First-principles data

Calculations on the recoil ejection of Si(OH) from the surface of β-Si3N4(0001) with 6.0 OH and 6.0 NH per nm² (kick along the outward normal to the group Si(OH) as a whole, which has 3 Si-N bonds to the surface and whose Si lies 1.31 Å below the highest atom, 1.50 nm² cell at 0 K) with r2SCAN+rVV10 on r2SCAN geometries (remark: not checked against measurements) yield an unrelaxed binding energy of Si(OH) (cost of removal as a neutral unit, all atoms fixed) of 13.43 eV.

Calculations on the EI fragmentation pathway CoS + e⁻ → Co⁺ + S + 2e⁻ (gas phase) with ωB97M-V//ωB97X-D3(BJ) (remark: not checked against measurements) yield a thermochemical reaction threshold ΔE(0 K) of 10.89 eV.

Calculations on an O vacancy (charge +1; the missing O was bonded to 1 In, 1 Ga and 1 Zn; nearest metals In at 1.9 Å, Zn at 2.2 Å, Ga at 2.8 Å, Zn at 3.1 Å and Zn at 3.3 Å) in non-crystalline In–Ga–Zn oxide with [In]:[Ga]:[Zn] = 1:1:4 with hybrid DFT (HSE06) (remark: not checked against measurements; a learned potential made the glass; it may ionize in a larger cell) yield an energy measured from the midpoint of the two neighbouring charge states' energies (never thermodynamically stable if positive) of 0.34 eV.

Calculations on N2 adsorbed on clean cubic TaN(100) (distorted) (non-dissociative adsorption, θ = 0.65 nm⁻²) with RPBE (remark: the thin slab distorts; the surface is metastable, as it has a lower form) yield a shortest bond from adsorbate N to surface Ta of 2.03 Å.